Calculated properties

monoclinic zirconia, O vacancy defect adjacent to La replacing Zr (VO–LaZr), charge +1, on the O site with 3 Zr at 2.05 to 2.16 Å, atom: Zr with 6 O at 2.04 to 2.16 Å, 2.3 Å from the defect | r2SCAN ΔSCF (remark: such values missed their lab check, which had only other elements) | Zr 3d BE shift vs. pristine crystal 0.36 eV | initial-state contribution to the Zr 3d core-level shift relative to the perfect crystal 0.34 eV | final-state contribution to the Zr 3d core-level shift relative to the perfect crystal 0.02 eV
a-ZrO₂-coated a-Al₂O₃, Zr atom (bonded to 6 O at 2.04 to 2.31 Å; 2.5 Å from the defect's centre; 4.1 Å into the amorphous ZrO2 from the interface) at an O vacancy (charge +2; 5.6 Å into the amorphous ZrO2 from the interface) in a stack | PBEsol ΔSCF on HSE06 geometries (remark: atoms' shifts narrowly missed their lab check; one small model of the interface; includes a wider rearrangement of the stack) | Zr 3d core-electron binding energy shift (ΔCEBE), zeroed at the interior average of the amorphous ZrO₂ film without the defect 0.45 eV | zirconium 3d chemical shift excluding final-state screening, referred to the average photoemission line inside the amorphous ZrO₂ film without the defect 0.43 eV | core-hole screening part of the zirconium 3d XPS peak shift from the mean position inside the defect-free amorphous ZrO₂ layer 0.02 eV
amorphous ZrO2 between TiN(001) electrodes with 5.2 more O per nm², Zr atom (bonded to 5 O at 2.08 to 2.18 Å, 1 F at 2.24 Å and 1 N at 2.73 Å; bonded to the added F; 2.7 Å into the amorphous ZrO2 from the electrode's outer plane) at F on O's site (1.9 Å into the amorphous ZrO2 from the electrode's outer plane) in a stack | PBEsol ΔSCF on r2SCAN geometries (remark: atoms' shifts narrowly missed their lab check; one small model of the interface; a final state screened by an electron from the metal, up to 1 eV under the poorly screened one; the shift's zero is unsure by a few tenths of an eV) | ΔE_B(Zr 3d) relative to the mean E_B 3 to 5.5 Å from the metal in amorphous ZrO₂ without the defect 0.31 eV | Zr 3d binding-energy shift excluding final-state screening, referenced to the average 3 to 5.5 Å from the metal in amorphous ZrO₂ without the defect 0.53 eV | final-state relaxation contribution to the Zr 3d BE shift relative to the average for atoms 3 to 5.5 Å from the metal in pristine amorphous ZrO₂ -0.22 eV